Formula & System & Method & Remark & Principal ¹H hyperfine value (smallest in size) [MHz] & Principal ¹H hyperfine value (middle in size) [MHz] & Principal ¹H hyperfine value (largest in size) [MHz] \\
\hline
wurtzite AlN & $\mathrm{Zr_{Al}}$–$\mathrm{H_{i}}$, charge +1, spin 1/2, about Cs symmetry, nucleus: H with 2 Al at 2.01 Å, 4 N at 2.04 to 2.29 Å and 1 Zr at 2.09 Å, part of the defect and with the most spin & HSE06 & this charge is never the stable one & 1025 & 1025 & 1037 \\
bixbyite Y$_2$O$_3$ & $\mathrm{Al_{Y}}$–$\mathrm{H_{i}}$, charge 0, spin 1/2, on the Y site with 6 O at a mean 2.28 Å, about C1 symmetry, nucleus: H with 1 O at 1.90 Å and 4 Y at 2.27 to 2.70 Å, part of the defect and with the most spin & HSE06 & this charge is never the stable one & 955 & 960 & 961 \\